B3LYP-D4/C-PCM gives the second intermediate in the aqueous cleavage of the Ge-N bond of GeF3-NHGe(OH)3 (a cluster model of the oxidised surface of a nitride of Ge) by HF2⁻ (3 further explicit waters, etchant at 1 mol/L, associative path; at this point: adduct) a r(Ge–N_leaving) of 1.832 Å, a Ge-O bond length (entering group) of 1.799 Å and a new bond–leaving group bond angle of 125 °.
B3LYP-D4/C-PCM predicts that the second transition state in the aqueous cleavage of the Ge-N bond of GeF3-NH2 (a cluster model of the oxidised surface of a nitride of Ge) by HF (3 further explicit waters, etchant at 1 mol/L, associative path; at this point: 2 H transfers) has a r(Ge–N_leaving) of 1.840 Å and an abs(ν_imag) of 539 1/cm.
B3LYP-D4/C-PCM predicts that the fifth transition state in the aqueous cleavage of the Ge-N bond of GeF3-NHGe(OH)3 (a cluster model of the oxidised surface of a nitride of Ge) by HF2⁻ (3 further explicit waters, etchant at 1 mol/L, associative path; at this point: 2 H transfers) has a r(Ge–N_leaving) of 2.023 Å and an abs(ν_imag) of 662 1/cm.